Computed values

At the PBEsol level, InN4ScY2 (#65) (at 5 gigapascals) shows a calculated lowest direct band-gap energy E_dir of 0.724 eV.
According to r2SCAN+D4, layered α-AlLiO2 has a ΔEf of -3.1 eV atom⁻¹. Experiment gives AlLiO2 (phase not stated) a formation enthalpy of -1188.7 kJ/mol (298 K).
According to LDA+SOC, AsCsNa2 (#225) has a calculated lowest direct band-gap energy E_dir of 0.291 eV.
According to vdW-DF-cx, AgBr3 (#166) (remark: doubtful: it relaxed to a cell whose proportions differ from the given one's by over 8%) has a softest optical mode frequency at q = 0 (negative if unstable) of 53.86 cm⁻¹.